1. Pt2CuAl4 (C2/m), on the lattice of Ni2CuAl4: r2SCAN D(E) averaged from about 0.2 eV below to about 0.2 eV above E_F 0.265 states/eV per atom
2. CHf6 (P-31m): WC D(E) averaged from about 0.2 eV below to about 0.2 eV above E_F 0.713 states/eV per atom
3. PbTi3 (Cmcm): r2SCAN+rVV10 D(E) averaged from about 0.2 eV below to about 0.2 eV above E_F 0.966 states/eV per atom
4. OsTa3 (Pm-3n), uniaxial ε_[110] = +1.5%, ε_⊥ = 0: r2SCAN D(E) averaged from about 0.2 eV below to about 0.2 eV above E_F 0.570 states/eV per atom, total energy per atom referenced to zero strain 4.714 meV/atom, uniaxial normal stress (compression negative) 5.861 GPa